{"compound": "RbMnPdF₅", "space_group": "Imma", "method": "r²SCAN", "largest spin moment on one atom [μB]": 4.560}
{"compound": "NiSb₂F₁₂", "space_group": "P1̄", "method": "r2SCAN+rVV10", "largest spin moment on one atom [μB]": 1.782}
{"compound": "EuAl₂Si₂", "space_group": "P3̄m1", "system": "uniaxial strain ∥ [0001]: +1.5%", "method": "PBE", "largest spin moment on one atom [μB]": 6.509, "energy relative to the unstrained cell [meV/atom]": 1.100, "uniaxial stress, positive in tension [GPa]": 1.248}
{"compound": "maricite NaMnPO₄", "space_group": "Pnma", "system": "biaxially strained by -0.5% in the (100) plane", "method": "r²SCAN", "remark": "not the ground state", "largest spin moment on one atom [μB]": 4.192, "energy relative to the unstrained cell [meV/atom]": 0.260, "mean in-plane stress, positive in tension [GPa]": -0.708}
{"compound": "Ba₂OsGaO₆", "space_group": "Fm3̄m", "method": "LDA", "remark": "not the ground state", "largest spin moment on one atom [μB]": 1.175}
{"compound": "MnSi", "space_group": "P213", "system": "on the lattice of RhSi", "method": "HSE06", "largest spin moment on one atom [μB]": 3.214, "observed": "unstrained MnSi (B20, P213): ordered moment = 0.4 μB (for Mn, approximate, helical ordered state)"}
{"compound": "Sr₂MnFeO₆", "space_group": "Fm3̄m", "system": "P = 2.5 GPa", "method": "PBEsol", "largest spin moment on one atom [μB]": 2.911}
{"compound": "MnSiN₂", "space_group": "Cm", "method": "PBE", "largest spin moment on one atom [μB]": 1.774}